Computed values

[HSE06] CdLi₂GeO₄ (Pc): theoretical least direct gap = 4.19 eV
[HSE06] In₂LiK₅NHS₅ (P1̄): theoretical least direct gap = 3.36 eV, theoretical band gap with spin-orbit coupling = 3.34 eV
[HSE06] In₂Bi₂Lu₂S₉ (P2₁/m): theoretical least direct gap = 2.68 eV, theoretical band gap with spin-orbit coupling = 2.11 eV
[HSE06] Y4N3F3 (I213): theoretical least direct gap = 3.35 eV, theoretical band gap with spin-orbit coupling = 3.22 eV
[HSE06] CdSb₂ (I4₁22): theoretical least direct gap = 0.75 eV, theoretical band gap with spin-orbit coupling = 0.32 eV
[HSE06] Ba2BiRhO5 (Cmcm): theoretical least direct gap = 1.43 eV, theoretical band gap with spin-orbit coupling = 1.22 eV
[HSE06] HfBeMgO₄ (Pnma): theoretical least direct gap = 5.96 eV
[HSE06] PaF₅ (Cmcm): theoretical least direct gap = 5.87 eV, theoretical band gap with spin-orbit coupling = 5.64 eV
[HSE06] Mo₁₁K₂₄O₄₅ (Pm): theoretical least direct gap = 2.21 eV
[HSE06+D3] ZnYCsTe₃ (Cmcm): theoretical least direct gap = 2.06 eV, theoretical band gap with spin-orbit coupling = 1.73 eV, density = 5.51 g/cm³, energy above competing phases = -17 meV/atom [lab value: density = 5.229 g/cm³ (orthorhombic, 153 K, X-ray density)]
[HSE06] Sr₂Ca₇O₁₈H₁₆ (C2/m): theoretical least direct gap = 4.90 eV, theoretical band gap with spin-orbit coupling = 4.90 eV
[HSE06] Sn₃GeO₈ (Immm): theoretical least direct gap = 2.97 eV, theoretical band gap with spin-orbit coupling = 2.97 eV, density = 6.80 g/cm³, energy above competing phases = 35 meV/atom
[HSE06+D3] K7AsS2 (Cmcm): theoretical least direct gap = 1.56 eV, theoretical band gap with spin-orbit coupling = 1.50 eV, density = 2.23 g/cm³, energy above competing phases = 12 meV/atom
[HSE06] GaMgON (Pca2₁): theoretical least direct gap = 3.44 eV
[HSE06+D3] AsP₃S₆ (P1̄): theoretical least direct gap = 2.97 eV, theoretical band gap with spin-orbit coupling = 2.72 eV, density = 2.82 g/cm³, energy above competing phases = 26 meV/atom
[HSE06] ThNH (P4/nmm): theoretical least direct gap = 2.59 eV, theoretical band gap with spin-orbit coupling = 2.57 eV